Simulation summary

1. B3 BeS, +0.75% biaxial strain in the (111) plane: optPBE-vdW conduction-band effective mass 0.38 m_e
2. Al6 As1 P4 Sb1 in C222, no. 21: HLE16 conduction-band effective mass 0.32 m_e
3. Mo1 O8 Pb1 Tl2 W1 in R3m, no. 160: r²SCAN conduction-band effective mass 2.26 m_e
4. Al1 Hg1 Sc1 Se2 Te2 in C2, no. 5: GGA-PBEsol (remark: doubtful) conduction-band effective mass 0.21 m_e
5. Au2 F6 Ti1 in P-31m, no. 162: rMS-RPBEl conduction-band effective mass 0.82 m_e
6. Cd1 O4 Te1 in Pmn2₁, no. 31: r²SCAN conduction-band effective mass 0.29 m_e
7. O3 W1 in P4/nmm, no. 129, +2.25% shear strain between [100] and [001]: GLLB-SC (remark: doubtful) conduction-band effective mass 0.37 m_e; vs measured: unstrained O3 W1 (P21/c): electron mass = 0.9 m_e (298 K, approximate value)
8. O6 Sb2 Zn1 in C2/m, no. 12, at 5 GPa: r²SCAN conduction-band effective mass 0.26 m_e
9. Ba3 H14 Sr1 Zn3 in P31m, no. 157: r²SCAN conduction-band effective mass 0.88 m_e
10. C₈H₆S₂ in P2₁/c, no. 14, -1.5% uniaxial strain along [001]: HSE06+D3 conduction-band effective mass 2.76 m_e
11. Ba1 Pb2 Sr1 Te4 in P2/m, no. 10: WC conduction-band effective mass 0.19 m_e
12. Mo1 O6 Sc2 in I-42m, no. 121: mTASK conduction-band effective mass 3.19 m_e